DFT results

| Compound | System | Theory | Remark | Result |
|---|---|---|---|---|
| GaP (gallium monophosphide) | Cd<sub>Ga</sub>-Mg<sub>Ga</sub> pair, most stable geometry for each charge state | DFT-HSE06 | a doubtful electronic state; a charge isn't stable at this strain; not checked against measurements | defect level (0/-1) above E<sub>v</sub> with +2% biaxial strain in the (001) plane, in the energetically preferred orientation -0.040 eV |
| GaAs (gallium monoarsenide) | Mg<sub>Ga</sub>-H<sub>i</sub> pair, most stable geometry for each charge state | DFT-HSE06 | the pair may not be bound; it may have changed its form; a charge isn't stable at this strain | defect level (0/-2) above E<sub>v</sub> with +2% biaxial strain in the (001) plane, in the energetically preferred orientation 1.206 eV |